Computed values

1. Al2TeS in Fmmm, at 3 GPa: PBEsol theoretical band gap 0.00 eV